First-principles data

## Zr5InPb3 (P63/mcm), Hg at the In position, 1 out of 4
r2SCAN meta-GGA results
density of states within about 0.4 eV of the Fermi energy: 0.655 states/eV per atom

## Au5Ag (P4/mmm), neutral interstitial C atom, Ag-rich environment, 24 atoms per supercell
DFT (PBEsol) results
ΔEf: 4.3 eV

## Al3As2Sb (Pmn21)
TASK results
calculated Eg (direct): 1.544 eV

## BaSr15 (P4/mmm), neutral Sr vacancy (site 3 of 7), cell size N_atoms = 32
DFT (PBEsol) results
density of states within about 0.4 eV of the Fermi energy: 1.414 states/eV per atom

## Ba4Ta2O9 (P63/m), Zr substituting for Ta, 1 in 4
r2SCAN meta-GGA results
unit cell dimension a: 6.138 Å
c-axis lattice parameter: 16.34 Å
average distance from the impurity site to the 3 nearest atoms: 2.001 Å
ΔV/V (per-atom volumes): 0.219 %

## MoRu2Ni (P4/mmm), Pd at the Ni position, 1 out of 8
GAM results
density of states within about 0.4 eV of the Fermi energy: 0.911 states/eV per atom

## Mg5Au3 (I4/mcm)
PET-OMat-S (machine-learned potential) results
stiffness matrix element C44: 7.67 GPa
Poisson's ratio from the Hill-averaged bulk and shear moduli: 0.369
longitudinal wave velocity of the polycrystalline aggregate: 3.455 km/s
polycrystalline shear wave velocity: 1.575 km/s
Debye temperature ΘD from the average sound velocity: 197.3 K

## RhPt2Bi4 (C2/m), neutral Rh on the Bi site (5-fold site), pure-element reservoirs, 28-atom supercell
DFT (PBEsol) results
ΔEf: 2.3 eV

## V2Ru (P-3m1), (11-20) slab, 8.4 Å thin film
r2SCAN meta-GGA results
density of states within about 0.2 eV of the Fermi energy: 0.935 states/eV per atom

## Au12AgIn3 (Amm2), neutral In vacancy (site 2 of 2), cell size N_atoms = 32
r²SCAN-L results
density of states within about 0.4 eV of the Fermi energy: 0.312 states/eV per atom

## MgZn6Se5Te2 (R3m), neutral Zn vacancy (site 2 of 6), cell size N_atoms = 42
AM05 results
calculated energy of the lowest unoccupied state relative to the highest occupied state: 0.000 eV

## Pd2AgSn (P4/mmm), neutral interstitial He atom, pure-element reservoirs, 32-atom supercell
PET-MAD-S 1.6 (machine-learned potential) results
ΔEf: 2.8 eV

## Rb2GeBr2I2 (I4/mmm)
HSE06 hybrid DFT results
formation energy per atom: -1.3 eV/atom

## Pt4Ni5 (I4/mmm), (1 0 0) slab, 3.9 Å thin film
DFT (PBEsol) results
surface energy σ: 2.5 J m-2

## La3Pd6Zn2Al, (10-10) film, about 10 Å thick (on the ordered crystal's own axes), with Sc for the outermost La
r2SCAN meta-GGA results
remark: doubtful: the cells may differ in a second way, such as a distortion that only some of them made, so their differences needn't come from the stated change
electron work function: 4.1 eV

## ScTiNi (Pnma), (0 0 1) slab, 7.3 Å thin film
vdW-DF2 results
remark: doubtful: it includes the strain energy of another functional's geometry
surface energy σ: 1.5 J m-2

## Y2C3N6 (C2/m), Ge at the N position (site 3 of 3), 1 out of 18
DFT (PBEsol) results
total spin moment per cell: 1 μB
largest local magnetic moment (spin contribution): 0.083 μB

## NiIn2GeO6 (R3), neutral Ni on the Ge site, pure-element reservoirs, 40-atom supercell
r²SCAN+rVV10 results
ΔEf: 2.8 eV

## Bi2Se3 (R-3c), (0001) surface, 9.7 Å film
DFT-LDA results
calculated Eg (direct): 0.906 eV
expt.: bulk Bi2Se3 (tetradymite, R-3m): band gap = 0.27 eV (298 K)

## BaCa4Te2Se3 (Cm)
PET-OMAD-S (machine-learned potential) results
K0: 41 GPa

## In2GaAlAs4 (P3m1), Cd at the In position (site 1 of 2), 1 out of 8
HSE06 hybrid DFT results
calculated widest DOS gap near the Fermi level EF: 0.539 eV
calculated energy of the lowest unoccupied state relative to the highest occupied state: 0.000 eV

## Ba6TiO8 (Fm-3m)
HSE06 hybrid DFT results
ρ: 5.544 g/cc
⟨dNN⟩: 2.372 Å
unit cell dimension a: 10.62 Å
mean nearest-neighbour (NN) distance of barium for a coordination number of 6: 2.701 Å

## Fe12SiGe3 (Pm-3m)
DFT (PBEsol) results
Fe3Ge–Fe3Si mixing energy (Fm-3m endmembers as reference): 1.278 meV atom⁻¹

## LaCuIn (P-62m), (10-10) slab, 6.4 Å thin film
DFT (PBEsol) results
calculated bandgap: 0.0 eV